{"formula": "pyrite-type PtP2", "sg": "Pa-3", "xc": "LDA", "calculated smallest direct gap [eV]": 1.584}